DFT results

Q: What does DFT (r2SCAN) give for Fe$_2$Ir (#63)?
A: The total magnetic moment per atom is 2.34 μB per atom.

Task: estimate the DFT (r2SCAN) result for TiCu$_3$Zn (#62).
Answer: total magnetic moment per atom 0.00 μB per atom

Task: estimate the hybrid DFT (HSE06) result for indium monoxide (#139).
Answer: total magnetic moment per atom 0.00 μB per atom

Q: What does DFT (r2SCAN) give for Y$_4$Pt$_3$Si (#11)?
A: The total magnetic moment per atom is 0.00 μB per atom.

Q: What does DFT (r2SCAN) give for Zr$_2$TaC$_2$ (#70)?
A: The total magnetic moment per atom is 0.00 μB per atom.

Q: What does DFT (r2SCAN) give for Ni$_2$Cu$_3$Ga$_8$ (#166)?
A: The total magnetic moment per atom is 0.00 μB per atom.

Q: What does DFT (r2SCAN) give for Ag$_8$Al$_8$PoS$_{15}$ (#5)?
A: The total magnetic moment per atom is 0.00 μB per atom.

Q: What does DFT (r2SCAN) give for Zn$_{17}$MnW$_{18}$N$_{36}$ (#164) (remark: the magnetic order is undecided)?
A: The total magnetic moment per atom is 0.07 μB per atom.

Q: What does DFT (r2SCAN) give for CaHf7O15 (P1)?
A: The total magnetic moment per atom is 0.00 μB per atom.

Task: estimate the DFT (r2SCAN) result for NdMn$_{12}$ (#119) (remark: 4f moments left out; the magnetic order is undecided).
Answer: total magnetic moment per atom 0.00 μB per atom

Task: estimate the DFT (r2SCAN) result for Ir$_2$Pd (#71).
Answer: total magnetic moment per atom 0.00 μB per atom

Q: What does r2SCAN+U give for SrPbTi2O6 (Amm2)?
A: The total magnetic moment per atom is 0.00 μB per atom.

Task: estimate the DFT (r2SCAN) result for Mg$_2$InAsN$_4$ (#31).
Answer: total magnetic moment per atom 0.00 μB per atom

Q: What does rev-vdW-DF2 give for ordered Sn$_{0.9375}$Si$_{0.0625}$H$_4$ (#1)?
A: The total magnetic moment per atom is 0.00 μB per atom.

Q: What does DFT (r2SCAN) give for Sc2Ru (I4/mmm)?
A: The total magnetic moment per atom is 0.00 μB per atom.

Q: What does DFT (PBEsol) give for Ga$_8$Sn (#139)?
A: The total magnetic moment per atom is 0.00 μB per atom.